GaHf2 (space group I4/mcm) by r²SCAN -> elastic constant (C11) 191 GPa, elastic constant (C12) 82.5 GPa, elastic constant (C13) 91.5 GPa, elastic constant (C33) 214 GPa, elastic constant (C44) 95.8 GPa, elastic constant (C66) 64.7 GPa
Au4Ba3Cu2 (space group C2/m) by r²SCAN -> elastic constant (C11) 74.3 GPa, elastic constant (C12) 41.6 GPa, elastic constant (C13) 30.7 GPa, elastic constant (C22) 89.7 GPa, elastic constant (C23) 42.6 GPa, elastic constant (C33) 76.5 GPa
aurous sulfide (space group P4/nmm) by r²SCAN+rVV10 -> elastic constant (C11) 92.6 GPa, elastic constant (C12) 38.7 GPa, elastic constant (C13) 22.2 GPa, elastic constant (C33) 31.6 GPa, elastic constant (C44) 3.8 GPa, elastic constant (C66) 39.3 GPa
C36 HfZn2 by r²SCAN -> elastic constant (C11) 225 GPa, elastic constant (C12) 73.4 GPa, elastic constant (C13) 69.6 GPa, elastic constant (C33) 228 GPa, elastic constant (C44) 74.0 GPa
Ag2AuAlF6 (space group C2/m) by r²SCAN -> elastic constant (C44) 14.6 GPa, elastic constant (C55) 32.6 GPa, elastic constant (C66) 12.5 GPa, elastic constant (C15) 44.1 GPa, elastic constant (C25) 0.4 GPa, elastic constant (C35) 8.0 GPa
Ag3MnSc4 (space group P4/mmm) by r²SCAN -> elastic constant (C11) 105 GPa, elastic constant (C12) 62.4 GPa, elastic constant (C13) 67.2 GPa, elastic constant (C33) 114 GPa, elastic constant (C44) 42.0 GPa, elastic constant (C66) 45.1 GPa
FeGa2GeO6 (space group C2/c) by r²SCAN+U -> elastic constant (C11) 306 GPa, elastic constant (C12) 108 GPa, elastic constant (C13) 129 GPa, elastic constant (C22) 303 GPa, elastic constant (C23) 129 GPa, elastic constant (C33) 331 GPa
NiSr4Zn3 (space group Pmm2) by r²SCAN -> elastic constant (C11) 57.9 GPa, elastic constant (C12) 17.8 GPa, elastic constant (C13) 19.0 GPa, elastic constant (C22) 40.4 GPa, elastic constant (C23) 24.7 GPa, elastic constant (C33) 27.6 GPa
AgGaMg2Zn (space group P21/m) by r²SCAN -> elastic constant (C44) 40.7 GPa, elastic constant (C55) 19.2 GPa, elastic constant (C66) 22.2 GPa, elastic constant (C15) -6.9 GPa, elastic constant (C25) -2.7 GPa, elastic constant (C35) 13.2 GPa
Ba3Fe2O7 (space group I4/mmm) by r²SCAN+U -> elastic constant (C11) 189 GPa, elastic constant (C12) 83.4 GPa, elastic constant (C13) 77.6 GPa, elastic constant (C33) 177 GPa, elastic constant (C44) 49.0 GPa, elastic constant (C66) 94.9 GPa
CGeTi2 MAX phase by r²SCAN -> elastic constant (C11) 305 GPa, elastic constant (C12) 82.6 GPa, elastic constant (C13) 102 GPa, elastic constant (C33) 315 GPa, elastic constant (C44) 125 GPa
AsCa2Pd8 (space group Amm2) by r²SCAN -> elastic constant (C44) 36.1 GPa, elastic constant (C55) 44.2 GPa, elastic constant (C66) 29.4 GPa